Formula	Symmetry	Case	Method	Remark	Result
Lu4Sc4GaAl7O24	P-1	(1-10) surface, against: InP	HSE06, as a correction to r²SCAN	-	ionisation energy by HSE06 8.14 eV; electron affinity by HSE06 1.36 eV
Sc2ZrO5	C2/c	(10-1) surface, against: GaAs	HSE06, as a correction to r²SCAN	about 0.6 eV more on a face of like energy	ionisation energy by HSE06 7.97 eV; electron affinity by HSE06 2.42 eV
CaGaTaO5	C2/c	(001) surface, against: SiC	HSE06, as a correction to r²SCAN	about 0.8 eV more on a face of like energy	ionisation energy by HSE06 7.72 eV; electron affinity by HSE06 2.37 eV
wurtzite GeC	P63mc	(10-10) surface	HSE06, as a correction to r²SCAN+rVV10	-	ionisation energy by HSE06 5.48 eV; electron affinity by HSE06 at the most stable face 2.22 eV
Zn3WO6	R-3	(11-20) surface	HSE06, as a correction to r²SCAN+rVV10	about 0.8 eV more on a face of like energy	ionisation energy by HSE06 7.05 eV; electron affinity by HSE06 at the most stable face 3.14 eV
Ag2MgNb2O4F6	P21/c	(100) surface	HSE06, with the vacuum from r²SCAN+rVV10	-	ionisation energy by HSE06 9.24 eV; electron affinity by HSE06 at the most stable face 5.81 eV
Mn(TeO4)(TeO3)	P-3	(0001) surface	HSE06, as a correction to r²SCAN+U+rVV10	-	ionisation energy by HSE06 5.77 eV; electron affinity by HSE06 at the most stable face 3.03 eV
Cs3LiMgGaAs3	Aem2	(100) surface	HSE06, as a correction to r²SCAN+rVV10	-	ionisation energy by HSE06 1.54 eV; electron affinity by HSE06 at the most stable face -0.01 eV